Computed values

cleavage of the Si–N bond by H3PO4 in water for the SiF3-NHBH2 cluster model of SiBN, 3 further explicit waters, etchant at 1 mol/L, associative path
functional: LC-ωPBE-D3(BJ)/SMD//B3LYP-D4
remark: this method missed its lab check
G(reactant complex) − G(separated reactants) at 25 °C: 30.1 kJ/mol
ΔG‡(TS1) vs. separated reactants (Si–O formation, 25 °C): 34.0 kJ/mol
Gibbs energy change from the separated reactants to the first intermediate (adduct) at 25 °C: 8.8 kJ/mol
Gibbs free energy of the second transition state (H transfer) relative to the separated reactants at 25 °C: 56.5 kJ/mol
ΔG(separated reactants → adduct Int2) at 25 °C: 29.2 kJ/mol
Gibbs free energy of the product complex relative to the separated reactants at 25 °C: -23.5 kJ/mol

Si-Si bond oxidation of SiH3-SiH3 (silicon cluster model) by Cl2 in aqueous solution, 3 further explicit waters, etchant at 1 mol/L, one-step oxidation
functional: r²SCAN-D4/SMD//B3LYP-D4
remark: this method missed its lab check
G(reactant complex) − G(separated reactants) at 25 °C: 29.7 kJ/mol
Gibbs energy of the transition state relative to the separated reactants (Si-O forms, Si-Cl forms, Si-Si breaks, Cl-Cl breaks and 2 H transfers, 25 °C): 77.8 kJ/mol
Gibbs free energy of the product complex relative to the separated reactants at 25 °C: -349.0 kJ/mol

the aqueous cleavage of the Ge-Ge bond of GeH(GeH3)2-GeH3 (a cluster model of germanium) by acid hydrolysis with H3O⁺, 3 further explicit waters, etchant at 1 mol/L, dissociative path
functional: LC-ωPBE-D3(BJ)/SMD//B3LYP-D4
remark: this method missed its lab check
G(reactant complex) − G(separated reactants) at 25 °C: 29.8 kJ/mol
Gibbs energy of the first transition state relative to the separated reactants (Ge-Ge breaks and H transfer, 25 °C): 197.1 kJ/mol
relative Gibbs free energy of the intermediate at 25 °C (bond broken and not replaced, separated reactants = 0): 145.1 kJ/mol
Gibbs free energy of the product complex relative to the separated reactants at 25 °C: 53.1 kJ/mol

aqueous cleavage of the Si-Sb bond of SiH2(OH)-SbH2 (a cluster model of antimony-doped silicon) by OH⁻ with N(CH3)4⁺, 3 further explicit waters, etchant at 1 mol/L, its parts already together, direct path with no adduct
functional: LC-ωPBE-D3(BJ)/SMD//B3LYP-D4
remark: this method missed its lab check
G(reactant complex) − G(separated reactants) at 25 °C: -16.5 kJ/mol
Gibbs energy of the first transition state relative to the separated reactants (Si-O forms, Si-Sb breaks and 2 H transfers, 25 °C): 40.4 kJ/mol
ΔG of the intermediate vs. separated reactants (bond broken, new group bound to the center, 25 °C): -45.7 kJ/mol
Gibbs free energy of the second transition state (H transfer) relative to the separated reactants at 25 °C: -23.1 kJ/mol
Gibbs free energy of the product complex relative to the separated reactants at 25 °C: -77.3 kJ/mol

the aqueous cleavage of the Ge-H bond of GeH(SiH3)2-H (a cluster model of SiGe) by acid hydrolysis with H3O⁺, 3 further explicit waters, etchant at 1 mol/L, direct path with no adduct
functional: ωB97M-V/C-PCM//B3LYP-D4
remark: this method missed its lab check
G(reactant complex) − G(separated reactants) at 25 °C: 44.8 kJ/mol
G(TS) − ΣG(isolated reactants) at 25 °C for Ge–O formation and Ge–H scission with transfer of 2 H: 148.9 kJ/mol
Gibbs free energy of the product complex relative to the separated reactants at 25 °C: 35.9 kJ/mol

the aqueous cleavage of the Si-N bond of SiH(OH)2-NHSiH3 (a cluster model of silicon nitride) by OH⁻ with N(CH3)4⁺, 3 further explicit waters, etchant at 1 mol/L, its parts already together, associative path
functional: ωB97M-V/C-PCM//B3LYP-D4
remark: this method missed its lab check
G(reactant complex) − G(separated reactants) at 25 °C: -25.9 kJ/mol
ΔG‡(TS1) vs. separated reactants (Si–O formation, 25 °C): 23.1 kJ/mol
relative Gibbs energy of the intermediate adduct (25 °C, separated reactants taken as zero): -8.2 kJ/mol
free energy of the second transition state (Si–N bond breaking and 2 hydrogen transfers) with respect to the isolated reactants at 25 °C: 37.9 kJ/mol
Gibbs free energy of the product complex relative to the separated reactants at 25 °C: -42.6 kJ/mol

Ge–Si oxidation by H2O2(aq) in SiGe modeled as the GeH2(SiH3)-SiH3 cluster, 6 further explicit waters, etchant at 1 mol/L, multistep oxidation
functional: ωB97M-V/C-PCM//B3LYP-D4
remark: this method missed its lab check
G(reactant complex) − G(separated reactants) at 25 °C: 34.3 kJ/mol
ΔG‡(TS1) vs. separated reactants (Si–O formation, 25 °C): 103.7 kJ/mol
free energy of INT1 (bond still intact) relative to isolated reactants at 25 °C: 99.1 kJ/mol
ΔG(isolated reactants → transition state 2) for cleavage of the Ge–Si bond at 25 °C: 137.8 kJ/mol
G_IM2 − ΣG(isolated reactants) at 25 °C (bond-cleaved intermediate with the vacated site unoccupied): 110.8 kJ/mol
Gibbs energy of the third transition state relative to the separated reactants (Ge-O forms, O-O breaks and H transfer, 25 °C): 133.7 kJ/mol

cleavage of the Si–C bond in Si(OSiH3)2(OH)-CH3, a molecular model of low-k organosilicate glass, by aqueous H3PO4, 3 further explicit waters, etchant at 1 mol/L, direct path with no adduct
functional: ωB97M-V/SMD//B3LYP-D4
remark: this method missed its lab check
G(reactant complex) − G(separated reactants) at 25 °C: 27.8 kJ/mol
Gibbs energy of the transition state relative to the separated reactants (Si-O forms, Si-C breaks and 3 H transfers, 25 °C): 189.9 kJ/mol
Gibbs free energy of the product complex relative to the separated reactants at 25 °C: -69.2 kJ/mol